Within DFT-PBEsol, BaBrPtSr (P2_1/m) (fixed BaSrPtI cell) is found to have a lowest optical phonon at the zone centre (negative if imaginary) of 33.43 cm⁻¹.